{"formula": "ordered Si0.5Ge0.5", "sg": "I-4m2, no. 119", "xc": "PBEsol", "computed minimum direct energy gap [eV]": 0.472}
{"formula": "BaBe3O4", "sg": "P-62c, no. 190", "case": "fixed SrBe3O4 cell", "xc": "PBEsol", "computed VBM–CBM gap [eV]": 4.43}
{"formula": "LiEuSn", "sg": "P63mc, no. 186", "xc": "PBE+U", "atomic volume [Å3/atom]": 27.8}
{"formula": "MgPt", "sg": "P213, no. 198", "case": "biaxially strained by -0.5% in the (001) plane", "xc": "PBE", "calculated density [g/cm^3]": 11.11, "average distance from each atom to its closest neighbor [angstrom]": 2.668, "shortest center-to-vertex distance in the Pt coordination polyhedron [angstrom]": 2.668, "largest Pt–ligand distance in the first coordination shell [angstrom]": 2.778, "strain perpendicular to the (001) plane [%]": 0.578}